Simulation summary

Task: estimate the r2SCAN result for the Sc-Pd-Pt compound ScPd4Pt in Cmmm.
Answer: mean Bader atomic volume of scandium 9.5 Å³, mean Bader atomic volume of palladium 16.0 Å³ and mean Bader atomic volume of platinum 19.2 Å³

Task: estimate the r2SCAN result for Y4GeSeS2 in P2/m.
Answer: maximum ρλ over the transport axes 22.7 ×10⁻¹⁶ Ω m²